With rev-vdW-DF2, we obtain for Rh(CO)2 on Al/Rh-terminated RhAl(110) (remark: this method missed its lab check) an E_form using solid Rh and CH4, H2O and H2 gases as references of 2.24 eV.
Calculations on the reaction [C2H5O]* + HfCl4 → Cl* + [C2H5O]HfCl3 at a full inhibitor layer of ethanol (bound by EtOH → C2H5O* + ½ H2; 6.7 per nm²) on clean (110) facet of W (lateral cell area 1.48 nm², under 10 Pa of gas) with transition-state theory on r2SCAN+rVV10 (remark: not checked against measurements; a higher saddle may lie on the way; a lower path may exist; an unconfirmed saddle; the separated products may be too high; with estimated vibrations) yield a log10 of the net rate per site in s⁻¹ at 150 °C, ignoring competing reactions of -18.6, a log10 of the net rate per site in s⁻¹ at 250 °C, ignoring competing reactions of -15.3 and a log10 of the net rate per site in s⁻¹ at 350 °C, ignoring competing reactions of -12.9.
With PBEsol, we obtain for zincblende AlN with 16.7% Ga cation substitution (0 GPa, Al40Ga8N48 quasirandom supercell, single configuration) a unit-cell parameter a of 4.396 Å.
Calculations on the reaction HfCp(NMe2)3 → Hf(C5H5)(NMe2)2* + NMe2* (HfCp(NMe2)3 = (cyclopentadienyl)tris(dimethylamido)hafnium) at a full inhibitor layer of methanesulfonic acid (bound by MeSO3H → CH3SO3* + ½ H2; 5.7 per nm²) on clean (0001) facet of Ru (1.57 nm² supercell) with optB88-vdW//r2SCAN+rVV10 (remark: not checked against measurements; a structure isn't fully relaxed; an inhibitor lifts off the surface, over an unknown barrier; from a constrained structure, not a true saddle; includes a rearrangement of the surface; its electronic state is in doubt; the inhibitors move aside, over an unknown barrier) yield a TS energy relative to separated reactants of 3.31 eV, an activation energy Ea referenced to the adsorbed state of 4.22 eV and an inhibitor-induced shift in transition-state energy (inhibited minus uninhibited surface, each at its best site) of 5.01 eV.